Si2N2O [Cmc21], P on Si's site, charge 0, spin 1/2, about C1 symmetry, nucleus: P with 1 O at 1.69 Å and 3 N at 1.70 to 1.81 Å, part of the defect and with the most spin
functional: DD-PBE0 on HSE06 geometries
remark: this charge is never the stable one; the isotropic part lacks core polarization
isotropic hfcc a(³¹P): 3199 MHz
b(³¹P) (A∥ = a + 2b): 128 MHz

zinc-blende GaP [F-43m], vacancy of Ga, charge -2, spin 1/2, about C3v symmetry, nucleus: P with 3 Ga at 2.35 to 2.36 Å, with the most spin
functional: HSE06
remark: the isotropic part lacks core polarization
isotropic hfcc a(³¹P): 487 MHz
b(³¹P) (A∥ = a + 2b): 213 MHz

zinc-blende InP [F-43m], O on P's site, charge 0, spin 1/2, about Td symmetry, nucleus: P with 4 In at 2.56 Å, 7.23 Å from the atom with the most spin, mean of 12 alike, the lower in isotropic coupling's size of 2 such
functional: DD-PBE0 on HSE06 geometries
remark: the isotropic part lacks core polarization
isotropic hfcc a(³¹P): 3.55 MHz
b(³¹P) (A∥ = a + 2b): 0.34 MHz

corundum (Al2O3), substitutional P on the Al site, charge +1, spin 1/2, about C3 symmetry, nucleus: P with 3 O at 1.64 Å, part of the defect and with the most spin
functional: r2SCAN on HSE06 geometries
remark: this charge is never the stable one; the isotropic part lacks core polarization
isotropic hfcc a(³¹P): 5936 MHz
b(³¹P) (A∥ = a + 2b): 141 MHz

4H-SiC, defect pair of a C vacancy defect and substitutional P on the C site, 4H polytype, charge +2, spin 1/2, on the quasi-cubic site of C and the quasi-cubic site of C, about C1 symmetry, nucleus: P with 4 Si at 2.16 to 2.21 Å, part of the defect, 3.56 Å from the atom with the most spin
functional: DD-PBE0 on HSE06 geometries
remark: the isotropic part lacks core polarization
isotropic hfcc a(³¹P): -0.33 MHz
b(³¹P) (A∥ = a + 2b): 4.33 MHz

beta-Si3N4, defect pair of substitutional P on the Si site and substitutional O on the N site, charge -1, spin 1/2, on the N site with 3 Si at a mean 1.73 Å, about C1 symmetry, nucleus: P with 2 N at 1.74 to 1.76 Å, part of the defect and with the most spin
functional: r2SCAN on HSE06 geometries
remark: this charge is never the stable one; the isotropic part lacks core polarization
isotropic hfcc a(³¹P): 441 MHz
b(³¹P) (A∥ = a + 2b): 258 MHz

alpha-quartz SiO2 [P3221], P on Si's site next to P on Si's site, charge +1, spin 1/2, about C1 symmetry, nucleus: P with 4 O at 1.50 to 1.55 Å, part of the defect, 3.19 Å from the atom with the most spin
functional: HSE06
remark: this charge is never the stable one; the isotropic part lacks core polarization
isotropic hfcc a(³¹P): 34.5 MHz
b(³¹P) (A∥ = a + 2b): 7.80 MHz